Ir1 Ni1 O6 Sr2 (space group Fm3̄m, cubic)
functional: r2SCAN meta-GGA
density: 7.18 g/cc
E_coh: 5.17 eV/atom

tetragonal BiOBr
functional: HSE06 hybrid DFT
calculated minimum vertical gap between the valence and conduction bands: 3.27 eV
experiment: smallest direct gap 3.0 eV (293 K, optical absorption)

F11 Gd3 Na2 (space group P1, triclinic)
functional: DFT (PBE)
magnetization M: 0.4 μB/atom

F6 Li1 Mg1 V1 (space group P4₂nm, tetragonal)
functional: r2SCAN+U
remark: the magnetic order is undecided
magnetization M: 0.2 μB/atom

Fr1 I4 Li1 Mg1 (space group P4/nbm, tetragonal)
functional: r2SCAN meta-GGA
mean atomic volume: 47 A^3/atom

Cs2CP2 (space group C2/m)
functional: r2SCAN meta-GGA
magnetization M: 0.0 μB/atom

Pt3 Rb2 S4 (space group Fmmm, orthorhombic)
functional: DFT (PBE)
formation enthalpy: -0.7 eV/atom

Hf2 In1 Mo1 (space group Fm3̄m, cubic)
functional: r2SCAN meta-GGA
mean atomic volume: 20 A^3/atom